First-principles data

Formula  Space group  System  Method  Surface energy [J/m2]
P4 Ta2 Ti1 W1  #25  (112) facet  r2SCAN  2.12
Nd2Ni2In  Immm  (011) surface, no spin  r2SCAN  1.14